When SrSiAsP (space group I212121) is calculated with r2SCAN+D3(BJ), the mean electronic dielectric constant ε∞ is 9.039 and the zero-frequency electronic refractive index (directional average) is 3.006.
We ran r2SCAN+D3(BJ)-ATM on Mg2CdZnO4 (space group P-4m2) (+1% uniaxial strain along [001]) and found that its mean electronic dielectric constant ε∞ is 3.694 and its zero-frequency electronic refractive index (directional average) is 1.922.
When AuAlO2 (space group Pna21) is calculated with GGA-PBEsol (remark: doubtful), the mean electronic dielectric constant ε∞ is 4.767 and the zero-frequency electronic refractive index (directional average) is 2.183.
When MgLa2GeO6 (space group R-3) (+1% strain applied along the [11-20] axis) is calculated with GGA-PBEsol, the mean electronic dielectric constant ε∞ is 4.783 and the zero-frequency electronic refractive index (directional average) is 2.187.
We ran r²SCAN on Ba10SbP7 (space group C2) (remark: doubtful) and found that its mean electronic dielectric constant ε∞ is 8.383 and its zero-frequency electronic refractive index (directional average) is 2.895.
We ran GGA-PBEsol on Cu2CdTiS4 (space group I-42m) (-0.5% strain applied along the [100] axis) (remark: doubtful) and found that its mean electronic dielectric constant ε∞ is 11.17 and its zero-frequency electronic refractive index (directional average) is 3.343.
We ran EV93 on FrRbTiCl6 (space group F-43m) (in the FrCsTiCl6 lattice) and found that its mean electronic dielectric constant ε∞ is 2.879, its zero-frequency electronic refractive index (directional average) is 1.697 and its ne − no is 0.000.
We ran GGA-PBEsol on ScZn2SbSO5 (space group P1) and found that its mean electronic dielectric constant ε∞ is 5.652 and its zero-frequency electronic refractive index (directional average) is 2.377.
When RbNaBr2 (space group P4/nmm) is calculated with GGA-PBEsol, the mean electronic dielectric constant ε∞ is 2.585, the zero-frequency electronic refractive index (directional average) is 1.608 and the ne − no is -0.007.
When KAgCdS2 (space group P2/c) is calculated with r²SCAN, the mean electronic dielectric constant ε∞ is 4.452 and the zero-frequency electronic refractive index (directional average) is 2.110.
We ran GGA-PBEsol on In2Al2P3As (space group Fmm2) and found that its mean electronic dielectric constant ε∞ is 10.02 and its zero-frequency electronic refractive index (directional average) is 3.165.
We ran r²SCAN on BeZnTe2 (space group P-4m2) and found that its mean electronic dielectric constant ε∞ is 7.346, its zero-frequency electronic refractive index (directional average) is 2.710 and its ne − no is 0.016.